## silicon(110) covered by Zr5Si3, with interfacial Ge
r²SCAN results
interface energy: 0.89 J/m²

## hafnium oxide covered by NiOs
r²SCAN results
remark: a learned potential made the glass; this method failed a lab check: effective work function on HfO₂
effective work function: 4.405 eV

## lanthanum niobate/gallium nitride interface
r2SCAN with hybrid band edges results
remark: a learned potential made the glass
hole barrier: 0.869 eV

## film of molybdenum disilicide (101) on GST(0001)
r2SCAN+rVV10 results
remark: this method failed a lab check: work of separation
work of separation: 0.92 J/m²

## crystalline HfTa on amorphous Al2O3 with 2 O/nm² between them
r2SCAN with HSE06 band edges results
remark: a learned potential made the glass; doubtful
hole barrier: 4.766 eV

## film of KTbS2(0001) on strontium yttrium oxide (100)
r2SCAN+rVV10 results
work of separation: 0.97 J/m²
shortest distance across: 2.60 Å
interface dipole: -1.66 eV

## film of indium germanate (010) on SrMg2As2(0001)
r2SCAN+rVV10 results
work of separation: 1.73 J/m²
shortest distance across: 1.94 Å
interface dipole: 0.84 eV

## film of barium fluoride (111) on single-layer tungsten diselenide
r2SCAN+rVV10 results
remark: this method missed its lab check
electronic permittivity of the film along the normal: 2.30

## Zr5Al3C(0001)/gallium antimonide (111)A stack
r2SCAN+rVV10 with HSE06 band edges results
remark: this method failed a lab check: a barrier's change between two metals on one substrate
electron barrier: 0.33 eV
hole barrier: 0.29 eV

## gallium nitride (0001) covered by LaGa2
r2SCAN with HSE06 band edges results
remark: this method failed its lab check
electron barrier: 0.31 eV
hole barrier: 2.84 eV

## CoSi2 on H-terminated diamond(001)
r2SCAN with HSE06 band edges results
remark: this method failed its lab check
electron barrier: 4.88 eV
hole barrier: 0.41 eV

## interstitial Br at the Si0.75Ge0.25/Si(110) interface, impurity sheet density 1.19×10¹⁴ cm⁻²
r²SCAN results
remark: another sort of site lies lower; the alloy is an ordered stand-in
energy relative to the main interface site (in place of Si, in the interior of Si): -0.18 eV
energy relative to the main interface site (as an interstitial, in the interior of Si): 0.09 eV
energy relative to the main interface site (in place of Ge, in the first atomic layer of Si0.75Ge0.25): -0.32 eV
energy relative to the main interface site (as an interstitial, in the interface): 0.00 eV
energy relative to the main interface site (in place of Ge, in the second atomic layer of Si0.75Ge0.25): -0.29 eV
energy relative to the main interface site (in place of Ge, in the interior of Si0.75Ge0.25): -0.29 eV

## AlAs/In0.375Al0.125Ga0.5P on GaAs(001)
HSE06 + SOC results
electron barrier from the first layer into the second: 0.169 eV
hole barrier from the first layer into the second: -0.037 eV
calculated first layer's gap: 1.971 eV
calculated second layer's gap: 2.104 eV

## amorphous La0.8Si0.2O0.97N0.42 on 4H-SiC
dielectric-dependent PBE0 results
remark: a learned potential made the glass
calculated insulator gap: 3.724 eV

## film of silver(100) on antimony trisulfide (100)
r2SCAN+rVV10 results
remark: this method failed a lab check: work of separation
work of separation: 0.67 J/m²

## Na(110) on Sr-ended SrZrO3(101) (orthorhombic perovskite structure)
r2SCAN+rVV10 results
spacing: 2.69 Å